Calculations on an O atom (bonded to 2 In and 1 Ga; 2.02 Å from the defect) at interstitial H (charge +1; as a hydroxyl; nearest metals Ga at 2.6 Å, In at 2.7 Å, In at 2.8 Å, In at 2.8 Å and Ga at 3.1 Å) in amorphous In-Ga oxide (In:Ga = 2:1) with r2SCAN (remark: such values missed their lab check; a learned potential made the glass) yield a NQCC C_Q for ¹⁷O of 4.03 MHz and an EFG asymmetry parameter η of 0.71.

With r2SCAN, we obtain for an O atom (bonded to 2 In, 1 Ga and 1 Zn; 3.26 Å from the defect) at an O vacancy holding one H (charge +1; as H on metal; the missing O was bonded to 3 In and 1 Ga; nearest metals In at 2.3 Å, In at 2.4 Å, Ga at 2.4 Å, In at 2.5 Å and Ga at 2.8 Å) in non-crystalline In–Ga–Zn oxide with [In]:[Ga]:[Zn] = 2:3:1 (remark: such values missed their lab check; a learned potential made the glass) a NQCC C_Q for ¹⁷O of -4.55 MHz and an EFG asymmetry parameter η of 0.52.

Calculations on an O atom (bonded to 4 In at 2.12 to 2.26 Å) in non-crystalline In–Ga–Zn oxide with [In]:[Ga]:[Zn] = 3:1:1 (quenched structure 7, no defects) with LAK on r²SCAN geometries (remark: such values missed their lab check; a learned potential made the glass) yield a NQCC C_Q for ¹⁷O of 2.58 MHz.

With HSE06 on r²SCAN geometries, we obtain for an O atom (bonded to 2 Ga and 1 Zn; 2.34 Å from the defect) at an O vacancy (charge 0; the missing O was bonded to 1 Ga and 3 Zn; nearest metals Zn at 1.4 Å, Zn at 1.8 Å, Zn at 2.1 Å, Ga at 2.2 Å and Ga at 3.5 Å) in amorphous Ga-Zn oxide (Ga:Zn = 1:1) (remark: such values missed their lab check; a learned potential made the glass) a NQCC C_Q for ¹⁷O of 4.98 MHz.

With LAK on r²SCAN geometries, we obtain for an O atom (bonded to 1 In and 2 Zn; 1.99 Å from the defect) at interstitial H (charge -1; as a hydroxyl; nearest metals Zn at 2.4 Å, Zn at 2.6 Å, In at 2.7 Å, In at 2.8 Å and In at 2.8 Å) in amorphous In-Zn oxide (In:Zn = 2:1) (remark: such values missed their lab check; a learned potential made the glass; it may ionize in a larger cell; metals trap two of the electrons, and in HSE06 such forms are almost never as stable as charge +1) a NQCC C_Q for ¹⁷O of -4.80 MHz.

With HSE06 on r²SCAN geometries, we obtain for an O atom (neighbours Zn at 1.95 Å (which has 5 O), Zn at 1.99 Å (4 O), Zn at 2.02 Å (4 O), In at 2.08 Å (4 O); 2.54 Å from the defect) at interstitial H (charge -1; as H on metal; nearest metals Zn at 1.7 Å, In at 1.9 Å, In at 2.8 Å, Zn at 2.8 Å and Zn at 2.9 Å) in amorphous In-Zn-O with In:Zn = 1:5 (remark: such values missed their lab check; a learned potential made the glass; usually not the lowest form at this charge) a NQCC C_Q for ¹⁷O of 1.47 MHz and an EFG asymmetry parameter η of 0.63.

Calculations on an O atom (bonded to 2 In and 2 Zn; 2.96 Å from the defect) at an O vacancy holding one H (charge -1; as H on metal; the missing O was bonded to 4 Zn; nearest metals Zn at 1.7 Å, Zn at 1.7 Å, Zn at 1.9 Å, Zn at 2.3 Å and Zn at 3.2 Å) in amorphous In-Zn-O with In:Zn = 1:2 with LAK on r²SCAN geometries (remark: such values missed their lab check; a learned potential made the glass; it may ionize in a larger cell; metals trap two of the electrons, and in HSE06 such forms are almost never as stable as charge +1) yield a NQCC C_Q for ¹⁷O of -2.78 MHz.

With r2SCAN, we obtain for an O atom (bonded to 2 In and 2 Zn; 3.71 Å from the defect) at interstitial H (charge -1; as a hydroxyl; nearest metals In at 2.3 Å, Zn at 2.5 Å, In at 2.5 Å, In at 2.7 Å and Zn at 3.0 Å) in amorphous In-Ga-Zn oxide (In:Ga:Zn = 5:1:3) (remark: such values missed their lab check; a learned potential made the glass; metals trap two of the electrons, and in HSE06 such forms are almost never as stable as charge +1; includes a lasting rearrangement of the glass) a NQCC C_Q for ¹⁷O of 4.92 MHz and an EFG asymmetry parameter η of 0.31.